Computed values

Crystal & Symmetry & System & Theory & Remark & Common logarithm of the vacancy content per matrix atom that puts half of the S in S–vacancy complexes at 100 °C & Common logarithm of the vacancy content per matrix atom that puts half of the S in S–vacancy complexes at 400 °C & Common logarithm of the vacancy content per matrix atom that puts half of the S in S–vacancy complexes at 800 °C \\
\hline
cubic IrAl & Pm$\bar{3}$m & V_Al–S complex & r2SCAN+rVV10 on rescaled r2SCAN geometries & not checked against measurements; the real crystal is probably full of vacancies, unlike this ideal one; the small cell strains the interstitial, raising its energy & -47.7 & -26.9 & -17.3 \\
orthorhombic NiSi & Pnma & V_Si–S complex & RPBE on rescaled r2SCAN geometries & not checked against measurements & -49.9 & -27.8 & -17.6 \\
tetragonal TiAl & P4/mmm & V_Al–S complex & r2SCAN+rVV10 on rescaled r2SCAN geometries & not checked against measurements; run without spin, though r2SCAN would give the crystal moments & -47.0 & -26.9 & -17.5 \\
cubic Al$_3$Sc & Pm$\bar{3}$m & V_Sc–S complex & PBEsol on rescaled r2SCAN geometries & not checked against measurements & -27.0 & -15.1 & -9.6 \\
cubic Cu & Fm$\bar{3}$m & S at a vacancy trap site & PBEsol on rescaled r2SCAN geometries & not checked against measurements & -46.5 & -26.3 & -16.9 \\
cubic Ir & Fm$\bar{3}$m & S at a vacancy trap site & r²SCAN & not checked against measurements; the small cell strains the interstitial, raising its energy & -58.4 & -33.1 & -21.4 \\
CoAl & Pm-3m & S trapped at a vacancy of Al & r2SCAN+rVV10 on rescaled r2SCAN geometries & not checked against measurements; run without spin, though r2SCAN would give the crystal moments; the small cell strains the interstitial, raising its energy & -82.4 & -45.8 & -28.8 \\